First-principles data

NiAs-type aluminum monophosphide, point defect Te_P, sublattice concentration 1/18 | DFT (LDA) | DOS within ~0.4 eV of EF 0.115 states/eV per atom
La4GeP2 in Cmcm | DFT-PBEsol | volume per atom 28.8 Å³ per atom